{"compound": "La2Fe17", "space_group": "R-3m", "method": "MACE-MPA-0 (machine-learned potential)", "bulk modulus [GPa]": 116}
{"compound": "Ag3In2Sn3", "space_group": "R-3m", "method": "MACE-MPA-0 (machine-learned potential)", "bulk modulus [GPa]": 48}
{"compound": "Ti3N2O", "space_group": "C2/m", "system": "constrained to the Ti3C2O lattice", "method": "GGA-PBEsol", "bulk modulus [GPa]": 225}
{"compound": "spinel CdAl2O4", "space_group": "Fd-3m", "system": "at 4 GPa", "method": "r²SCAN", "bulk modulus [GPa]": 214}
{"compound": "ScIr2Cd", "space_group": "Fm-3m", "method": "GGA-PBEsol", "bulk modulus [GPa]": 189}
{"compound": "Pb4SnS3Se2", "space_group": "I4/mmm", "method": "GGA-PBEsol", "bulk modulus [GPa]": 57}
{"compound": "SrTlO3", "space_group": "Pm-3m", "system": "constrained to the BaTlO3 lattice", "method": "MACE-MPA-0 (machine-learned potential)", "bulk modulus [GPa]": 71}
{"compound": "VMn2Ge", "space_group": "P4/mmm", "method": "SevenNet-0 (machine-learned potential)", "remark": "doubtful: it relaxed to a cell whose proportions differ from the given one's by over 8%", "bulk modulus [GPa]": 154}
{"compound": "In2Al3P4Sb", "space_group": "Imm2", "system": "constrained to the In2Al3As4Sb lattice", "method": "r²SCAN", "bulk modulus [GPa]": 49}
{"compound": "Ti2Ni4ZnAl", "space_group": "P-3m1", "method": "HSE", "bulk modulus [GPa]": 166}
{"compound": "MnFe2", "space_group": "Cmcm", "method": "MEAM (force field)", "bulk modulus [GPa]": 150}
{"compound": "Fr3HCl2", "space_group": "P-3m1", "method": "HSEsol", "bulk modulus [GPa]": 12}
{"compound": "RbLiHgTe2", "space_group": "I-4m2", "system": "constrained to the CsLiHgTe2 lattice", "method": "PET-MAD-S 1.6 (machine-learned potential)", "bulk modulus [GPa]": 15}
{"compound": "Hf4Fe3Co", "space_group": "P4/mmm", "method": "GGA-PBEsol", "bulk modulus [GPa]": 181}
{"compound": "Ba2Fe2OSe2H2", "space_group": "I4/mmm", "method": "CHGNet 0.3.0 (machine-learned potential)", "bulk modulus [GPa]": 50}
{"compound": "MnNi2Ga3", "space_group": "P4/mmm", "system": "on the lattice of MnNi2Al3", "method": "GGA-PBEsol", "bulk modulus [GPa]": 171}
{"compound": "Ni7Mg", "space_group": "Fm-3m", "method": "GGA-PBEsol", "bulk modulus [GPa]": 190}
{"compound": "Sr2RhZnN", "space_group": "P4/mmm", "method": "GGA-PBEsol", "bulk modulus [GPa]": 70}
{"compound": "VFe3", "space_group": "Pm-3m", "method": "GGA-PBEsol", "remark": "doubtful", "bulk modulus [GPa]": 245}
{"compound": "NbSn2S6", "space_group": "C2/m", "system": "constrained to the VSn2S6 lattice", "method": "r2SCAN+D3(BJ)", "bulk modulus [GPa]": 44}
{"compound": "Hf2In2C", "space_group": "R-3m", "method": "r²SCAN", "bulk modulus [GPa]": 112}
{"compound": "Rh8Cu", "space_group": "I4/mmm", "method": "GFN1-xTB (tight binding)", "bulk modulus [GPa]": 177}
{"compound": "ZnAl4As4S", "space_group": "R3m", "method": "PET-OMAD-S (machine-learned potential)", "bulk modulus [GPa]": 68}
{"compound": "MgTiN2", "space_group": "R-3m", "method": "SevenNet-0 (machine-learned potential)", "bulk modulus [GPa]": 178}
{"compound": "Na2NbVS4", "space_group": "P-6m2", "method": "SevenNet-0 (machine-learned potential)", "bulk modulus [GPa]": 59}
{"compound": "Na2CdGeS4", "space_group": "I-42m", "method": "PET-MAD-S 1.6 (machine-learned potential)", "bulk modulus [GPa]": 40}
{"compound": "IrPd2", "space_group": "I4/mmm", "method": "r²SCAN", "bulk modulus [GPa]": 238}
{"compound": "TlPb2F5", "space_group": "I4/mmm", "system": "constrained to the CsPb2F5 lattice", "method": "vdW-DF3-opt2", "bulk modulus [GPa]": 25}
{"compound": "Ca3Cu2Cd2P4", "space_group": "P-3m1", "method": "GGA-PBEsol", "bulk modulus [GPa]": 72}
{"compound": "CrCoAl", "space_group": "I4mm", "method": "MACE-MPA-0 (machine-learned potential)", "remark": "doubtful: it relaxed to a cell whose proportions differ from the given one's by over 8%", "bulk modulus [GPa]": 136}
{"compound": "SrPb2Te3", "space_group": "Immm", "method": "GGA-PBEsol", "bulk modulus [GPa]": 41}
{"compound": "In6AlN7", "space_group": "I4/mmm", "method": "PET-OMat-S (machine-learned potential)", "bulk modulus [GPa]": 159}